Calculations on the second intermediate in the aqueous cleavage of the Si-Sn bond of Si(OH)3-SnH3 (a cluster model of SiGeSn) by F⁻ (3 further explicit waters, etchant at 1 mol/L, associative path; at this point: with the bond broken and a new group on the center) with ωB97M-V/SMD//B3LYP-D4 yield an intrinsic atomic orbital partial charge on the central silicon atom of 2.00 e, an IAO-derived partial atomic charge on the Sn being displaced of -0.09 e and a Wiberg index of the Si–F bond just formed of 0.61.